{"compound": "CuAu-ordered In0.5Ga0.5P", "method": "HSE06@PBE", "calculated E_g [eV]": 1.75, "measured": "In0.5Ga0.5P (alloy, F-43m): band gap = 1.85 eV (direct)"}